| crystal | symmetry | system | theory | remark | result |
|---|---|---|---|---|---|
| NbNi2 | Fd-3m | Al dopant on a Ni site, 1 of 16 replaced | r2SCAN | - | density of states within about 0.4 eV of the Fermi energy 1.302 states/eV per atom |
| Ni8AgCu4Sn3 | Pmmm | Ga substituting for Ni (next to 2 Ag, 4 Cu, 4 Ni and 2 Sn), 1 in 16 | HSE06 | - | density of states within about 0.4 eV of the Fermi energy 0.317 states/eV per atom |
| WMo8 | I4/mmm | - | optB88-vdW | - | density of states within about 0.4 eV of the Fermi energy 0.658 states/eV per atom |
| PtAg3 | Pm-3m | Sb substituting for Pt, 1 in 8 | PBEsol | - | density of states within about 0.4 eV of the Fermi energy 0.286 states/eV per atom |
| L12 NbRu3 | Pm-3m | Lu dopant on a Nb site, 1 of 8 replaced | optB88-vdW | - | density of states within about 0.4 eV of the Fermi energy 1.163 states/eV per atom |
| L21 FeCo2Ge | - | Ir dopant on a Co site, 1 of 16 replaced | SOGGA | - | density of states within about 0.4 eV of the Fermi energy 1.107 states/eV per atom; spin polarization near E_F -67.03 %; total spin magnetic moment of the cell 42.26 μB; maximum atom-resolved spin moment 2.753 μB |
| delta1-molybdenum mononitride | - | Br dopant on a N site, 12.5% Br substitution | optB88-vdW | - | density of states within about 0.4 eV of the Fermi energy 0.430 states/eV per atom |
| Sr3CaRu2O9 | P21/c | Ba dopant on a Sr site (site 3 of 3), 1 of 12 replaced | PBEsol | not the ground state; doubtful: the moment doesn't fit the electron count, so bands are partly filled on this k-mesh | density of states within about 0.4 eV of the Fermi energy 0.335 states/eV per atom; spin polarization near E_F 41.03 %; total spin magnetic moment of the cell 17.25 μB; maximum atom-resolved spin moment 1.503 μB |